tetragonal Ta-Cu compound TaCu [P4/nmm] by r2SCAN+rVV10 => mean formation energy of a set of vacancies 2.19 eV
rhombohedral double perovskite La2NiMnO6 (10-14) surface by r²SCAN => ionization potential 5.49 eV
monoclinic Y3Te2S [C2/m] by r2SCAN+rVV10 => ρ 5.84 g/cc, E_hull (compound itself excluded from the hull) 52 meV/atom, cohesive energy 5.30 eV/atom, D(EF) 0.36 per eV per atom
wurtzite CdSe by r2SCAN+rVV10 => theoretical minimum direct energy gap 1.09 eV [observed: band gap 1.74 eV (hexagonal)]
BaCa2Au4 [Immm] by r2SCAN+rVV10 => theoretical band gap Eg 0.00 eV
orthorhombic ordered CdTe0.75Se0.25 [Pmm2] by G₀W₀@r2SCAN (with r2SCAN's spin-orbit coupling added) => theoretical direct QP gap (G₀W₀+SOC) 1.39 eV, lowest direct bandgap relative to the fundamental bandgap (one-shot GW with spin-orbit interaction) 0.00 eV
cubic Hf-Nb-Mo compound HfNb2Mo (211) surface [Fm-3m] by r²SCAN => work function Φ 3.77 eV
tetragonal Ta4NbC4 (tantalum niobium carbide) [I4/m], (310)-oriented surface by r²SCAN => surface energy per unit area 2.10 J/m²
stannite Cu2HgSnSe4 [I-42m] by r2SCAN+rVV10, from the elastic constants => polycrystalline P-wave velocity VP 3.74 km s⁻¹, transverse elastic wave velocity vt of the polycrystalline material 1.79 km s⁻¹, θD from the elastic constants Cij 204 K
Mg15NiS16 [Im-3m] by r2SCANh => mean atomic volume 17.4 Å³/atom
hexagonal SrCuSb (strontium copper antimonide) [P63/mmc], (0001)-oriented surface, slab: large by r²SCAN => E_ads(H) from r2SCAN -0.67 eV
rhombohedral ordered W0.875Mo0.125 (12-32) surface [R-3m] by GGA-PBEsol => surface energy per unit area 3.71 J/m²